Simulation summary

formula & space group & system & method & remark & result & measured \\
\hline
HfMoO4 & #141 & - & BLYP & - & largest on-site spin moment 1.727 μB & - \\
Mg4NiPtS8 & #12 & - & DFT (PBEsol) & - & cell volume per atom 19.1 Å³ per atom & - \\
MnAlGe (manganese aluminum germanide) & #62 & (100) surface, t_film = 12.4 Å & r2SCAN+rVV10 & doubtful: it includes the strain energy of another functional's geometry & specific surface energy 1.76 J/m² & - \\
TaNbCr2B4 & #8 & - & r2SCAN meta-GGA & - & density of electronic states g(E) within roughly 0.4 eV on either side of the Fermi level 0.478 states/eV per atom; formation energy referenced to the Amm2 phases of NbCrB2 and TaCrB2 -0.390 meV per atom & - \\
Sr4Li3AgTe4F4 & I-42m & - & HSE06 hybrid DFT & - & theoretical bandgap energy 3.29 eV & - \\
Mg2Sc3Ag & #123 & - & AM05 & - & density of electronic states g(E) within roughly 0.4 eV on either side of the Fermi level 1.114 states/eV per atom & - \\
V2Mo2Ge3Si5 & #38 & tungsten on the vanadium site (W_V) (next to 3 Ge and 7 Si), 1-in-6 replacement & DFT (PBEsol) & - & density of electronic states g(E) within roughly 0.4 eV on either side of the Fermi level 0.333 states/eV per atom & - \\
(001) In2VO5 surface & #63 & t_film = 10.3 Å & HSE06 hybrid DFT & - & IP 6.64 eV & - \\
Hf7ZrC3N5 & P3m1 & O substituting for N (site 1 of 5), 20% O & r2SCAN meta-GGA & - & lattice parameter along the a axis 3.183 Å; cell parameter along the c axis 22.02 Å; average distance from the impurity site to the 6 nearest atoms 2.376 Å; volume change per atom 0.378 % & - \\
Sr7Pd2Ag2 & #44 & neutral vacancy on the silver sublattice (V_Ag) (8-fold site), 33-atom simulation cell, with respect to the elemental phases & DFT (PBEsol) & - & energy of formation 0.60 eV & - \\
(001) Hf5Ru6Sn surface & #71 & t_film = 6.8 Å & N12 & - & density of electronic states g(E) within roughly 0.2 eV on either side of the Fermi level 0.756 states/eV per atom & - \\
Cu2ZnAlSe4 & I-42m & neutral Se interstitial, 32-atom cell & HISS & - & density of electronic states g(E) within roughly 0.4 eV on either side of the Fermi level 0.364 states/eV per atom & - \\
ilmenite cadmium metastannate & #148 & - & DFT (PBEsol) & - & theoretical maximum gap around the Fermi energy 1.083 eV; theoretical E_LUMO − E_HOMO 1.083 eV & band gap 3.07 eV (ilmenite) \\
(100) LaCuNiGe2 surface & #129 & t_film = 4.2 Å & DFT-LDA & - & density of electronic states g(E) within roughly 0.2 eV on either side of the Fermi level 0.517 states/eV per atom & - \\
RuIrO4 & #109 & - & DFT (PBEsol) & - & K_0 293 GPa & - \\
Y12Ni6Sn & #204 & palladium on the nickel site (Pd_Ni), 1-in-12 replacement & HSE06 hybrid DFT & doubtful: it includes the strain energy of another functional's geometry & energy of substitution -1.14 eV & - \\
(110) NiTaO4 surface & #109 & t_film = 9.3 Å & HSE06 hybrid DFT & - & theoretical bandgap energy 2.06 eV & - \\
ScRh4 & #87 & - & PET-MAD-S 1.6 (machine-learned potential) & - & K_0 187 GPa & - \\
La2AuCu2 & #127 & - & r2SCAN+rVV10 & - & density of electronic states g(E) within roughly 0.4 eV on either side of the Fermi level 0.720 states/eV per atom & - \\
Nb13W3 & #38 & neutral vacancy on the niobium sublattice (V_Nb) (site 3 of 7), calculated in a cell of 32 atoms & r2SCAN+SOC & - & density of electronic states g(E) within roughly 0.4 eV on either side of the Fermi level 1.083 states/eV per atom & - \\
double perovskite strontium aluminum tantalate & - & - & DFT-LDA & - & theoretical maximum gap around the Fermi energy 3.642 eV; theoretical E_LUMO − E_HOMO 3.642 eV & - \\
Hf2In5 & - & (100) slab, thickness of about 10 Å, with substitution of the outermost In by Mg & r2SCAN meta-GGA & - & density of electronic states g(E) within roughly 0.2 eV on either side of the Fermi level 0.707 states/eV per atom & - \\
BaOsBiO6 & #149 & neutral bismuth interstitial (Bi_i), calculated in a cell of 27 atoms & r2SCAN meta-GGA & doubtful & largest on-site spin moment 1.202 μB & - \\
(110) Pd3Zn2O8 surface & #12 & t_film = 10.0 Å & rev-vdW-DF2 & - & electron affinity (EA) 6.38 eV & - \\
(110) RbTlS surface & #12 & t_film = 16.8 Å & r2SCAN meta-GGA & - & electron affinity (EA) 2.13 eV & - \\
Pt3B2 & R-3c & Ga substituting for B, 1 in 16 & AM05 & doubtful: it includes the strain energy of another functional's geometry & energy of substitution 0.33 eV & - \\
InBi (indium monobismuthide) & #187 & - & HSE06 hybrid DFT & - & theoretical bandgap energy 0.00 eV & - \\
KSr2InBr6 & #146 & tellurium on the bromine site (Te_Br) (site 1 of 2), 1-in-18 replacement & DFT (PBEsol) & - & energy of substitution 2.52 eV & - \\
MgZnO2 & Cm & neutral Mg vacancy (site 1 of 3), 36-atom cell, from the pure elements & DFT (PBEsol) & - & energy of formation 8.44 eV & - \\
Y2In4O9 & Cm & - & DFT (PBEsol) & - & cell volume per atom 12.7 Å³ per atom & - \\
(10-11) PdCu2Sn4 surface & #166 & t_film = 7.3 Å & rMS-RPBEl & - & density of electronic states g(E) within roughly 0.2 eV on either side of the Fermi level 0.399 states/eV per atom & - \\
(010) HgSbTeI surface & #8 & t_film = 4.2 Å & HSE06 hybrid DFT & - & specific surface energy 0.12 J/m² & - \\